Compound & Space group & System & Method & Theoretical bandgap [eV] \\
\hline
La$_{2}$SiGe & P2$_{1}$/m & - & HSE06 & 0.00 \\
Bi$_{2}$CaO$_{4}$ (001) surface & C2/m & 12.2 Å slab & PBEsol & 2.04 \\
AgNO3 & P21212 & - & r2SCAN & 2.50 \\
Hf$_{2}$S$_{3}$Se & P$\bar{3}$m1 & two-dimensional (2D) nanosheet, 1 layer thick & optB86b-vdW & 0.90 \\
SnMgSr & Pnma & - & r2SCAN & 0.00 \\
CaAuZn2 & - & (010) film, about 10 Å thick (on the ordered crystal's own axes), with Mg for the outermost Ca & HSE06 & 0.00 \\
Hf6HgBiPb & P-6, hexagonal & - & r2SCAN & 0.00 \\
AgPtSc (100) surface & P4/nmm & 8.7 Å slab & TM & 0.00 \\